Computed values

When the reaction O-H* + O-B(OiPr)2* → (O)2B(OiPr)* + iPrOH (later ligand exchange; following O-H* + B(OiPr)3 → O-B(OiPr)2* + iPrOH; the grafted B is bonded to one O of the surface) on OH-functionalized amorphous SiO2 (4.1 groups/nm²) (1.45 nm² cell) is calculated with transition-state theory on r²SCAN+rVV10 (remark: this method missed its lab check on barriers; one patch of a glass that a learned potential made; the products lie above the transition state), the log₁₀ k at 100 °C (barrier crossing, k in s⁻¹) is 2.3, the log₁₀ k at 200 °C (barrier crossing, k in s⁻¹) is 4.4, the log₁₀ k at 300 °C (barrier crossing, k in s⁻¹) is 5.7 and the log₁₀ k at 400 °C (barrier crossing, k in s⁻¹) is 6.7.